When Cu2S (P21/c) is measured, the hole mass is 1.7 m_e (approximate, p-type bulk). According to DFT (r2SCAN), Cu2S (R-3m) has an electron density of states mass of 0.54 m_e, an effective density of conduction states at 300 K of 9.9e+18 per cm³, a distance to the next conduction band of 0.00 eV, a hole mass of 0.82 m_e, a hole density of states mass of 5.2 m_e and an effective density of valence states at 300 K of 2.9e+20 per cm³.